optB88-vdW//rev-vdW-DF2 run on reaction Ir(MeCp)(cod)(g) + 9/2 CH3CH(CH3)OH(g) → Ir(s) + 9/2 CH3C(CH2)OH(g) + 7 C2H4(g), cod: 1,5-cyclooctadiene (remark: this method missed its lab check, putting depositions too far uphill) finished: electronic reaction energy = 6.79 eV, reaction free energy with each gas at 1 bar (200 °C) = 1.02 eV, reaction free energy with each gas at 1 bar (300 °C) = -0.05 eV, reaction free energy with each gas at 1 bar (400 °C) = -1.12 eV